Zr2As (space group P63/mmc) by DFT-r2SCAN → volume per atom 22 Å³/atom
Ca2PbCl6 (space group Immm) by DD-RSH-CAM with spin-orbit coupling → theoretical Eg^dir − Eg (DD-RSH-CAM) 0.12 eV